Relaxed structures from a DFT study of interstitial H near the interface of SiO2 on Si0.75Ge0.25(001) strained to Si

They can include metastable forms and reference structures, such as a clean host or a free molecule. Learned potentials proposed many of the starting structures, and made any amorphous part.

A periodic cell (Ge20H7O69Si113, charge +1), relaxed in r2SCAN:
209
Lattice="10.8886 0 0 0 10.8886 0 0.5327 0.1803 30.2467" pbc="T T T"
O 8.336 2.726 0.241
O 2.825 8.206 0.153
Si 4.407 4.127 0.632
Si 1.665 7.114 0.591
Si 3.942 9.329 0.631
Si 1.293 1.282 0.699
Si 9.151 9.116 0.743
Si 7.259 1.582 0.754
Si 9.455 3.791 0.826
Si 7.462 7.391 0.75
Si 2.821 5.429 1.842
Si 5.593 8.215 1.935
Si 2.839 0.053 1.966
Si 5.695 2.787 2.046
Si 8.335 5.539 1.955
Si 0.108 8.221 1.961
Si 8.304 10.867 2.087
Si 0.06 2.617 2.163
Si 4.23 1.416 3.311
Si 1.511 4.081 3.304
Si 4.218 6.788 3.251
Si 1.484 9.572 3.338
Si 7.014 4.168 3.387
Si 9.713 6.82 3.362
Si 6.865 9.565 3.395
Si 9.629 1.294 3.511
Si 2.888 8.189 4.642
Si 2.89 2.772 4.69
Ge 0.154 5.425 4.742
Ge 5.55 5.463 4.736
Si 8.313 8.204 4.694
Ge 5.523 0.038 4.773
Si 8.329 2.776 4.767
Ge 0.144 10.844 4.836
Ge 1.544 1.419 6.149
Si 4.202 4.084 6.133
Ge 1.551 6.848 6.108
Ge 6.965 6.859 6.133
Si 4.176 9.517 6.127
Ge 6.947 1.425 6.154
Si 9.678 4.082 6.167
Si 9.628 9.494 6.171
Si 0.146 2.758 7.548
Si 5.563 2.77 7.526
Si 2.882 5.453 7.509
Si 8.325 5.455 7.513
Si 0.134 8.171 7.508
Si 5.568 8.215 7.516
Si 2.874 10.891 7.524
Si 8.311 10.904 7.52
Si 4.224 1.391 8.869
Si 9.654 1.392 8.885
Si 1.524 4.11 8.893
Si 6.957 4.101 8.869
Si 4.224 6.825 8.866
Si 9.672 6.826 8.874
Si 1.501 9.525 8.862
Si 6.951 9.555 8.882
Si 2.905 2.763 10.236
Si 2.872 8.182 10.224
Si 8.325 8.195 10.226
Si 8.308 2.767 10.251
Ge 5.597 5.463 10.265
Ge 11.023 5.465 10.286
Ge 5.579 10.923 10.276
Ge 11.005 10.873 10.253
Ge 1.549 1.381 11.617
Si 4.221 9.5 11.611
Ge 6.961 1.434 11.715
Si 4.234 4.093 11.655
Si 9.625 4.112 11.656
Ge 1.533 6.864 11.708
Ge 6.995 6.854 11.683
Si 9.631 9.516 11.653
Si 11.022 2.754 12.933
Si 2.945 5.461 13.047
Si 5.597 8.234 13.025
Si 2.887 10.829 12.978
Si 8.307 10.859 13.043
Si 5.558 2.808 13.11
Si 8.331 5.471 13.101
Si 10.973 8.213 13.073
Si 4.237 1.271 14.342
Si 9.711 1.376 14.29
Si 1.49 4.094 14.286
Si 4.287 6.88 14.398
Si 1.502 9.55 14.401
Si 6.949 4.163 14.495
Si 9.661 6.861 14.492
Si 6.936 9.548 14.452
Si 2.664 2.489 15.53
Si 11.133 0.153 15.714
Si 8.376 2.709 15.666
Si 2.854 8.179 15.731
Ge 11.115 5.455 15.77
Ge 5.688 5.665 15.915
Si 8.356 8.296 15.86
Ge 5.596 10.943 15.891
O 1.393 1.485 16.402
O 3.506 3.159 16.756
Si 9.971 3.782 16.973
Si 7.294 1.25 17.122
Si 1.798 6.605 17.123
Si 3.999 9.643 17.116
Si 9.523 9.92 17.16
Si 4.154 4.56 17.31
Ge 6.94 7.188 17.515
O 8.383 0.12 17.635
O 2.928 5.561 17.695
Si 0.692 2.33 17.776
H 3.026 10.576 17.763
H 9.483 4.261 18.269
O 6.757 2.139 18.376
H 1.818 2.983 18.448
O 1.059 7.27 18.406
O 10.03 9.092 18.478
O 5.01 4.171 18.617
O 10.973 1.17 18.742
Si 5.354 8.591 18.653
Si 6.331 3.455 19.22
O 9.556 6.518 19.201
Si 10.623 7.745 19.192
O 7.562 4.513 19.295
Si 7.993 6.087 19.454
O 5.952 9.857 19.527
O 4.721 7.54 19.746
Si 10.833 1.204 20.376
O 5.9 2.986 20.68
O 11.054 8.144 20.691
O 9.262 1.165 20.785
O 0.661 2.568 20.835
O 7.758 6.413 21.036
Si 5.616 10.373 21.04
O 0.664 10.767 20.964
O 4.61 0.743 21.103
O 3.258 2.952 21.205
Si 4.515 7.629 21.363
Si 4.699 2.307 21.52
O 1.558 4.923 21.615
O 2.987 7.226 21.686
Si 10.925 9.436 21.658
O 7.003 10.848 21.691
Si 1.77 3.307 21.761
O 4.893 9.144 21.812
Si 8.561 0.227 21.927
O 9.344 9.698 21.913
O 5.469 6.607 22.159
Si 6.979 6.117 22.441
Si 2.283 6.042 22.54
O 6.979 4.546 22.861
O 0.796 9.171 23.045
O 5.154 2.546 23.053
O 1.51 2.75 23.25
O 8.744 0.961 23.339
O 3.433 5.236 23.341
O 1.281 6.669 23.632
O 7.593 6.979 23.662
Si 6.186 3.519 23.853
H 1.945 3.155 24.009
Si 0.62 8.035 24.187
O 9.954 7.746 24.412
O 7.188 2.578 24.696
Si 8.068 1.221 24.778
O 5.335 4.416 24.896
Si 3.892 5.133 24.881
Si 8.542 7.232 24.952
O 7.156 10.815 25.168
O 2.739 4.194 25.534
O 3.996 6.596 25.546
O 1.283 8.531 25.555
O 9.285 1.451 25.811
O 8.724 5.83 25.756
O 7.955 8.387 25.932
O 5.426 8.832 25.946
H 2.745 10.558 25.975
Si 6.864 9.565 26.169
O 0.738 2.708 26.392
Si 4.513 7.676 26.643
Si 2.095 9.422 26.638
Si 2.019 3.583 26.845
Si 10.143 2.262 26.907
O 9.35 3.64 27.246
Si 8.959 5.217 27.239
O 3.226 8.429 27.278
O 3.097 2.639 27.588
O 5.274 4.169 27.651
O 6.911 10.193 27.666
O 1.616 4.821 27.793
O 5.367 6.846 27.751
O 1.073 9.989 27.759
O 10.167 6.065 27.942
O 5.36 1.467 27.968
O 10.355 1.23 28.144
O 7.584 5.395 28.059
Si 4.554 2.838 28.253
Si 6 5.467 28.325
Si 6.146 0.259 28.723
Si 0.578 5.564 28.78
Si 11.024 10.789 28.804
O 9.914 9.767 29.412
O 1.384 6.763 29.505
O 5.096 10.228 29.544
H 7.71 7.341 29.562
O 7.219 0.965 29.698
O 4.416 3.133 29.844
O 10.933 4.479 29.846
O 5.751 5.391 29.932
H 2.339 2.409 29.954
O 0.979 0.332 30.111

A periodic cell (Ge20H7O69Si113, charge -1), relaxed in r2SCAN:
209
Lattice="10.8886 0 0 0 10.8886 0 0.5327 0.1803 30.2467" pbc="T T T"
O 2.813 8.196 0.142
O 8.324 2.714 0.239
Si 4.407 4.11 0.648
Si 1.656 7.103 0.594
Si 3.93 9.32 0.627
Si 1.287 1.284 0.709
Si 7.456 7.383 0.746
Si 9.146 9.109 0.738
Si 7.249 1.573 0.768
Si 9.442 3.781 0.827
Si 2.811 5.413 1.839
Si 5.581 8.204 1.928
Si 2.826 0.039 1.967
Si 8.322 5.527 1.953
Si 0.097 8.207 1.959
Si 5.686 2.771 2.062
Si 8.293 10.852 2.087
Si 0.044 2.609 2.167
Si 4.206 6.775 3.247
Si 4.215 1.398 3.319
Si 1.5 4.068 3.308
Si 1.471 9.554 3.338
Si 7.005 4.157 3.393
Si 9.701 6.806 3.362
Si 6.852 9.549 3.395
Si 9.615 1.279 3.511
Si 2.872 8.169 4.641
Si 2.872 2.751 4.696
Ge 0.139 5.41 4.745
Ge 5.535 5.449 4.736
Si 8.297 8.185 4.695
Si 8.313 2.757 4.769
Ge 0.127 10.823 4.833
Ge 5.51 10.906 4.778
Ge 1.522 1.394 6.148
Si 4.188 4.067 6.133
Ge 1.537 6.829 6.112
Ge 6.95 6.841 6.136
Si 4.157 9.495 6.127
Ge 6.931 1.407 6.159
Si 9.664 4.06 6.165
Si 9.611 9.475 6.173
Si 11.012 2.728 7.545
Si 5.545 2.751 7.528
Si 2.865 5.428 7.512
Si 8.308 5.429 7.511
Si 11.004 8.149 7.511
Si 5.547 8.192 7.516
Si 2.85 10.865 7.521
Si 8.292 10.882 7.525
Si 4.194 1.372 8.857
Si 9.632 1.368 8.892
Si 1.506 4.072 8.883
Si 6.943 4.078 8.875
Si 4.205 6.802 8.87
Si 9.658 6.792 8.871
Si 1.479 9.502 8.868
Si 6.921 9.536 8.882
Si 2.876 2.728 10.238
Si 2.849 8.153 10.229
Si 8.304 8.167 10.207
Si 8.282 2.738 10.264
Ge 5.574 5.433 10.27
Ge 11.01 5.417 10.275
Ge 5.54 10.911 10.267
Ge 10.988 10.855 10.26
Ge 1.532 1.355 11.64
Si 4.175 9.503 11.612
Si 9.603 9.481 11.634
Ge 6.911 1.413 11.718
Si 4.211 4.054 11.657
Si 9.63 4.063 11.665
Ge 1.518 6.808 11.696
Ge 6.978 6.832 11.673
Si 11.001 2.699 12.98
Si 5.576 8.236 12.989
Si 10.963 8.17 13.026
Si 2.82 10.778 13.024
Si 8.281 10.845 13.008
Si 5.494 2.76 13.136
Si 2.926 5.412 13.055
Si 8.317 5.434 13.078
Si 9.727 1.234 14.294
Si 1.51 4.025 14.32
Si 4.142 1.245 14.39
Si 9.638 6.848 14.448
Si 4.276 6.892 14.364
Si 1.347 9.541 14.409
Si 6.92 9.532 14.426
Si 6.928 4.148 14.475
Si 8.377 2.648 15.564
Si 2.786 2.605 15.726
Ge 11.095 5.444 15.702
Si 2.804 8.183 15.664
Si 11.159 0.178 15.793
Si 8.367 8.307 15.831
Ge 5.823 5.833 15.867
Ge 5.589 10.931 15.871
O 4.082 3.43 16.302
Si 9.94 3.756 16.854
Si 1.809 6.571 17.048
Si 9.546 9.912 17.037
Si 7.319 1.239 17.084
Si 3.971 9.62 17.07
O 2.078 2.238 17.16
Si 4.342 4.728 17.219
Ge 7.011 7.255 17.51
O 2.962 5.522 17.581
O 8.392 10.987 17.598
H 3.026 10.546 17.759
Si 0.752 2.683 17.989
H 9.249 4.383 17.983
O 6.793 2.158 18.342
O 1.1 7.216 18.367
O 10.052 9.055 18.381
O 5.064 4.243 18.586
Si 5.348 8.588 18.606
O 11.068 1.417 18.865
H 1.217 3.72 18.944
Si 10.652 7.732 19.107
Si 6.35 3.467 19.181
O 9.599 6.49 19.195
O 7.584 4.511 19.361
Si 8.03 6.089 19.424
O 5.907 9.86 19.516
O 4.724 7.531 19.721
Si 10.818 1.244 20.439
O 5.863 2.971 20.628
O 11.084 8.138 20.619
O 9.226 1.129 20.782
O 0.634 10.76 20.949
O 7.793 6.457 21.016
Si 5.587 10.356 21.026
O 4.593 0.732 21.136
O 0.56 2.522 21.178
O 3.221 2.927 21.232
Si 4.519 7.611 21.328
Si 4.684 2.307 21.496
Si 10.912 9.408 21.59
O 1.544 4.888 21.738
O 3 7.183 21.68
O 6.977 10.802 21.705
O 4.863 9.126 21.804
Si 8.545 0.165 21.896
Si 1.777 3.274 21.902
O 9.323 9.634 21.864
O 5.488 6.609 22.139
Si 7.007 6.138 22.398
Si 2.311 6.031 22.578
O 7.012 4.565 22.831
O 5.167 2.577 23.025
O 0.773 9.144 22.994
O 8.761 0.861 23.334
O 1.687 2.754 23.427
O 3.482 5.243 23.374
O 7.61 6.989 23.645
O 1.347 6.687 23.692
Si 6.222 3.529 23.807
H 2.186 3.199 24.119
Si 0.637 8.054 24.172
O 9.983 7.727 24.44
O 7.233 2.573 24.629
Si 8.088 1.205 24.747
O 5.399 4.411 24.896
Si 3.958 5.132 24.9
Si 8.549 7.234 24.936
O 7.149 10.836 25.198
O 1.297 8.615 25.521
O 2.812 4.2 25.584
O 4.053 6.592 25.569
O 9.309 1.454 25.779
O 8.705 5.833 25.753
O 7.963 8.396 25.916
O 5.434 8.845 25.982
H 2.799 10.589 26.033
Si 6.878 9.572 26.18
O 0.754 2.72 26.399
Si 2.112 9.445 26.642
Si 4.528 7.679 26.669
Si 10.153 2.262 26.885
Si 2.038 3.584 26.861
O 9.347 3.635 27.223
Si 8.954 5.212 27.226
O 3.218 8.416 27.276
O 3.095 2.623 27.614
O 5.264 4.17 27.659
O 6.931 10.184 27.685
O 1.624 4.821 27.805
O 5.373 6.852 27.788
O 1.08 9.994 27.763
O 10.167 6.055 27.926
O 5.369 1.46 27.96
O 10.351 1.226 28.122
O 7.582 5.378 28.058
Si 4.561 2.828 28.261
Si 6.002 5.46 28.34
Si 6.144 0.251 28.729
Si 0.569 5.555 28.782
Si 11.02 10.793 28.8
O 9.912 9.768 29.404
O 1.366 6.759 29.506
O 5.08 10.219 29.532
H 7.708 7.335 29.556
O 7.205 0.96 29.708
O 10.912 4.466 29.834
O 4.434 3.113 29.85
O 5.761 5.37 29.946
H 2.343 2.416 29.973
O 0.971 0.348 30.102

A periodic cell (Ge20H7O69Si113, net moment 1 μB), relaxed in HSE06:
209
Lattice="10.8886 0 0 0 10.8886 0 0.5327 0.1803 30.2467" pbc="T T T"
O 2.83 8.195 0.173
O 8.331 2.721 0.269
Si 4.416 4.131 0.645
Si 1.672 7.103 0.61
Si 3.944 9.319 0.649
Si 1.294 1.273 0.714
Si 7.256 1.577 0.774
Si 7.471 7.386 0.778
Si 9.16 9.115 0.758
Si 9.45 3.784 0.852
Si 2.83 5.426 1.858
Si 2.829 0.035 1.981
Si 8.332 5.53 1.98
Si 0.109 8.208 1.972
Si 5.595 8.207 1.951
Si 5.689 2.778 2.057
Si 8.302 10.859 2.099
Si 0.06 2.607 2.176
Si 4.222 1.407 3.318
Si 1.515 4.072 3.312
Si 4.218 6.784 3.266
Si 7.008 4.157 3.4
Si 9.713 6.813 3.376
Si 1.48 9.554 3.352
Si 6.866 9.557 3.406
Si 9.625 1.285 3.52
Si 2.887 2.762 4.698
Ge 0.155 5.415 4.749
Ge 5.545 5.453 4.746
Si 2.886 8.178 4.653
Si 8.311 8.195 4.701
Ge 5.518 0.03 4.779
Si 8.324 2.766 4.774
Ge 0.135 10.828 4.841
Ge 1.535 1.406 6.145
Si 4.198 4.074 6.143
Ge 1.549 6.837 6.12
Ge 6.961 6.849 6.138
Si 4.17 9.508 6.132
Ge 6.942 1.416 6.163
Si 9.675 4.071 6.169
Si 9.619 9.482 6.183
Si 0.137 2.74 7.543
Si 5.559 2.762 7.534
Si 2.878 5.44 7.519
Si 8.323 5.442 7.511
Si 5.56 8.205 7.516
Si 11.015 8.159 7.516
Si 2.863 10.88 7.52
Si 8.302 10.892 7.529
Si 4.207 1.382 8.859
Si 9.646 1.382 8.887
Si 1.516 4.085 8.883
Si 6.962 4.09 8.872
Si 4.218 6.821 8.869
Si 9.664 6.808 8.874
Si 1.492 9.519 8.861
Si 6.936 9.542 8.884
Si 2.893 2.747 10.233
Si 2.859 8.176 10.221
Si 8.317 8.183 10.217
Si 8.306 2.753 10.258
Ge 11.011 5.427 10.272
Ge 5.595 5.454 10.26
Ge 5.55 10.913 10.265
Ge 10.998 10.866 10.256
Ge 1.54 1.374 11.626
Si 4.23 4.08 11.641
Si 4.186 9.508 11.617
Si 9.619 9.5 11.644
Ge 6.936 1.417 11.695
Si 9.633 4.083 11.675
Ge 1.519 6.831 11.675
Ge 6.99 6.845 11.68
Si 11.039 2.74 12.974
Si 2.945 5.457 13.018
Si 5.583 8.242 12.999
Si 10.963 8.172 13.031
Si 2.853 10.826 13.009
Si 8.286 10.851 13.016
Si 5.544 2.79 13.094
Si 8.328 5.454 13.095
Si 4.208 1.295 14.346
Si 9.691 1.329 14.271
Si 1.546 4.092 14.294
Si 4.279 6.888 14.366
Si 1.436 9.504 14.371
Si 6.917 9.539 14.433
Si 6.94 4.147 14.477
Si 9.649 6.853 14.478
Si 2.756 2.573 15.625
Si 8.374 2.684 15.627
Si 10.888 10.79 15.64
Ge 11.117 5.444 15.731
Si 2.834 8.175 15.69
Si 8.281 8.237 15.849
Ge 5.713 5.707 15.874
Ge 5.576 10.939 15.859
O 1.685 1.758 16.587
O 3.745 3.264 16.718
Si 9.974 3.756 16.911
Si 7.268 1.25 17.091
Si 1.794 6.607 17.089
Si 3.984 9.629 17.083
Si 9.386 9.832 17.122
Si 4.235 4.672 17.324
Ge 6.926 7.152 17.519
O 8.318 10.984 17.623
O 2.954 5.611 17.685
Si 0.774 2.44 17.785
H 3.021 10.544 17.756
H 9.401 4.324 18.131
O 6.723 2.176 18.321
O 1.038 7.285 18.357
O 9.954 9.053 18.451
H 1.666 3.31 18.581
O 5.087 4.315 18.649
Si 5.333 8.573 18.629
O 11.062 1.272 18.761
Si 6.349 3.475 19.207
O 9.572 6.493 19.223
Si 10.609 7.742 19.157
O 7.62 4.474 19.351
Si 8.014 6.058 19.453
O 5.912 9.851 19.502
O 4.707 7.547 19.754
Si 10.856 1.239 20.366
O 5.884 2.967 20.647
O 11.067 8.167 20.644
O 9.278 1.173 20.762
O 0.638 2.578 20.944
O 0.67 10.786 20.947
O 7.759 6.416 21.03
Si 5.612 10.372 21.011
O 4.604 0.737 21.108
O 3.252 2.948 21.224
Si 4.527 7.64 21.364
Si 4.697 2.302 21.503
Si 10.93 9.45 21.611
O 7.012 10.847 21.634
O 1.573 4.928 21.66
O 3.005 7.233 21.711
Si 1.78 3.311 21.809
O 4.907 9.152 21.813
Si 8.567 0.228 21.881
O 9.35 9.703 21.876
O 5.487 6.635 22.174
Si 6.994 6.129 22.433
Si 2.297 6.057 22.562
O 6.974 4.561 22.864
O 5.167 2.548 23.032
O 0.786 9.176 23.008
O 8.727 0.936 23.313
O 1.567 2.774 23.312
O 3.444 5.258 23.371
O 1.295 6.694 23.647
O 7.633 6.974 23.657
Si 6.188 3.517 23.836
H 2.011 3.2 24.049
Si 0.633 8.069 24.171
O 9.977 7.773 24.443
O 7.196 2.575 24.669
Si 8.074 1.221 24.751
O 5.336 4.388 24.901
Si 3.91 5.132 24.899
Si 8.561 7.245 24.952
O 7.165 10.828 25.186
O 1.316 8.599 25.515
O 2.749 4.213 25.564
O 4.036 6.587 25.569
O 9.303 1.469 25.768
O 8.746 5.851 25.768
O 7.955 8.398 25.924
O 5.435 8.838 25.973
H 2.784 10.594 26.034
Si 6.871 9.575 26.178
O 0.751 2.705 26.406
Si 2.111 9.441 26.642
Si 4.526 7.676 26.662
Si 10.147 2.259 26.886
Si 2.026 3.584 26.862
O 9.357 3.639 27.229
Si 8.97 5.217 27.239
O 3.225 8.422 27.272
O 3.108 2.644 27.599
O 5.29 4.167 27.667
O 6.909 10.2 27.676
O 1.612 4.804 27.821
O 5.372 6.846 27.776
O 1.07 9.978 27.76
O 5.357 1.467 27.999
O 10.174 6.051 27.959
O 10.339 1.207 28.108
O 7.591 5.393 28.054
Si 4.561 2.844 28.27
Si 6.012 5.466 28.337
Si 6.147 0.257 28.744
Si 0.578 5.55 28.805
Si 11.02 10.786 28.797
O 9.924 9.766 29.427
O 1.391 6.743 29.528
H 7.726 7.327 29.591
O 5.106 10.221 29.567
O 7.218 0.963 29.715
O 4.412 3.152 29.852
O 10.922 4.477 29.871
O 5.771 5.384 29.943
H 2.379 2.404 29.998
O 0.977 0.36 30.087

A periodic cell (Ge20H6O69Si113), relaxed in r2SCAN:
208
Lattice="10.8886 0 0 0 10.8886 0 0.5327 0.1803 30.2467" pbc="T T T"
O 2.823 8.207 0.149
O 8.333 2.726 0.239
Si 4.409 4.127 0.633
Si 1.663 7.115 0.59
Si 3.94 9.33 0.629
Si 1.293 1.288 0.7
Si 9.153 9.12 0.742
Si 7.258 1.583 0.757
Si 9.45 3.794 0.826
Si 7.462 7.395 0.75
Si 2.82 5.429 1.84
Si 5.591 8.218 1.935
Si 2.837 0.055 1.965
Si 5.694 2.788 2.048
Si 8.332 5.542 1.956
Si 0.107 8.223 1.962
Si 8.304 10.869 2.089
Si 0.056 2.62 2.163
Si 4.227 1.418 3.313
Si 1.508 4.084 3.305
Si 4.215 6.791 3.251
Si 1.482 9.575 3.339
Si 7.011 4.172 3.389
Si 9.711 6.823 3.364
Si 6.863 9.568 3.397
Si 9.627 1.298 3.514
Si 2.885 8.192 4.644
Si 2.886 2.774 4.692
Ge 0.151 5.429 4.745
Ge 5.547 5.467 4.739
Si 8.311 8.207 4.697
Ge 5.521 0.041 4.776
Si 8.325 2.78 4.769
Ge 0.143 10.848 4.838
Si 4.198 4.087 6.135
Ge 1.547 6.853 6.112
Ge 6.962 6.864 6.137
Si 4.172 9.521 6.13
Ge 1.542 1.423 6.153
Ge 6.943 1.43 6.158
Si 9.673 4.087 6.168
Si 9.625 9.499 6.174
Si 0.14 2.762 7.548
Si 5.559 2.774 7.531
Si 2.878 5.456 7.513
Si 8.322 5.46 7.517
Si 5.564 8.22 7.519
Si 11.019 8.176 7.513
Si 2.872 10.894 7.529
Si 8.308 10.909 7.524
Si 4.22 1.395 8.875
Si 9.651 1.397 8.889
Si 1.514 4.115 8.894
Si 6.954 4.107 8.874
Si 4.22 6.829 8.868
Si 9.669 6.831 8.88
Si 1.497 9.53 8.869
Si 6.945 9.561 8.886
Si 2.892 2.766 10.236
Si 2.869 8.183 10.23
Si 8.321 8.202 10.23
Si 8.307 2.774 10.256
Ge 5.591 5.468 10.27
Ge 11.019 5.471 10.294
Ge 5.579 10.931 10.285
Ge 11.002 10.88 10.261
Ge 1.543 1.388 11.629
Si 4.217 9.504 11.615
Ge 6.964 1.441 11.723
Si 4.221 4.096 11.651
Si 9.623 4.118 11.666
Ge 1.531 6.869 11.719
Ge 6.992 6.859 11.687
Si 9.629 9.52 11.659
Si 11.018 2.763 12.95
Si 5.597 8.242 13.03
Si 2.879 10.826 12.984
Si 5.546 2.814 13.1
Si 2.937 5.457 13.055
Si 8.324 5.478 13.11
Si 10.971 8.22 13.081
Si 8.318 10.874 13.054
Si 4.227 1.284 14.331
Si 9.706 1.394 14.316
Si 1.488 4.095 14.309
Si 4.279 6.888 14.396
Si 1.474 9.574 14.415
Si 6.928 4.167 14.488
Si 9.664 6.863 14.501
Si 6.94 9.558 14.454
Si 2.643 2.464 15.548
Si 8.375 2.752 15.667
Si 2.834 8.184 15.72
Si 0.288 0.232 15.756
Ge 11.073 5.424 15.787
Ge 5.681 5.674 15.91
Si 8.381 8.326 15.863
Ge 5.595 10.958 15.883
O 1.448 1.447 16.355
O 3.569 3.148 16.71
Si 10.033 3.68 16.986
Si 7.303 1.271 17.104
Si 1.778 6.591 17.097
Si 3.997 9.644 17.102
Si 9.557 9.965 17.165
Si 4.148 4.555 17.299
Ge 6.953 7.192 17.494
O 8.385 0.139 17.629
O 2.928 5.566 17.665
H 3.038 10.572 17.775
Si 0.953 2.467 17.994
H 9.473 4.251 18.219
O 6.742 2.142 18.367
O 1.062 7.278 18.387
O 10.03 9.105 18.486
O 5.006 4.19 18.615
Si 5.357 8.582 18.63
O 10.998 1.206 18.748
Si 6.32 3.458 19.208
O 9.56 6.519 19.189
Si 10.626 7.746 19.174
O 7.553 4.509 19.308
Si 8 6.081 19.428
O 5.948 9.841 19.527
O 4.717 7.529 19.727
Si 10.82 1.181 20.359
O 5.879 2.983 20.669
O 11.056 8.122 20.685
O 9.241 1.11 20.762
O 0.606 2.527 20.934
O 7.766 6.422 21.018
Si 5.609 10.35 21.036
O 0.652 10.744 20.965
O 4.616 0.728 21.115
O 3.238 2.92 21.237
Si 4.509 7.609 21.339
Si 4.692 2.295 21.516
O 1.546 4.892 21.641
Si 10.924 9.412 21.648
O 2.985 7.192 21.672
O 6.995 10.797 21.712
Si 1.751 3.273 21.792
O 4.871 9.124 21.803
Si 8.557 0.188 21.915
O 9.343 9.66 21.93
O 5.471 6.597 22.143
Si 6.986 6.118 22.414
Si 2.287 6.016 22.538
O 6.991 4.547 22.846
O 5.167 2.541 23.049
O 0.801 9.146 23.038
O 8.747 0.938 23.325
O 1.529 2.751 23.305
O 3.447 5.223 23.341
O 1.303 6.652 23.646
O 7.592 6.976 23.648
Si 6.201 3.517 23.834
H 2.005 3.167 24.031
Si 0.628 8.017 24.181
O 9.964 7.718 24.413
O 7.209 2.582 24.68
Si 8.08 1.22 24.759
O 5.357 4.412 24.89
Si 3.915 5.13 24.874
Si 8.539 7.225 24.936
O 7.161 10.825 25.175
O 4.02 6.596 25.537
O 2.765 4.202 25.55
O 1.28 8.524 25.554
O 9.302 1.45 25.791
O 8.706 5.827 25.753
O 7.961 8.389 25.915
O 5.433 8.839 25.95
H 2.748 10.548 25.972
Si 6.874 9.568 26.164
O 0.75 2.714 26.394
Si 4.524 7.675 26.638
Si 2.096 9.412 26.632
Si 2.032 3.585 26.849
Si 10.152 2.261 26.892
O 9.352 3.635 27.234
Si 8.96 5.213 27.23
O 3.231 8.419 27.272
O 3.104 2.634 27.593
O 5.281 4.167 27.651
O 5.379 6.845 27.748
O 6.922 10.187 27.668
O 1.627 4.818 27.804
O 1.079 9.982 27.758
O 10.174 6.059 27.924
O 5.369 1.464 27.965
O 10.359 1.226 28.129
O 7.592 5.387 28.066
Si 4.563 2.835 28.253
Si 6.007 5.465 28.324
Si 6.152 0.254 28.722
Si 0.578 5.563 28.777
Si 11.029 10.789 28.798
O 9.918 9.771 29.41
O 1.377 6.767 29.504
O 5.097 10.225 29.539
H 7.711 7.346 29.562
O 7.22 0.962 29.7
O 4.426 3.13 29.843
O 10.923 4.482 29.841
O 5.752 5.391 29.931
H 2.343 2.42 29.962
O 0.986 0.341 30.099
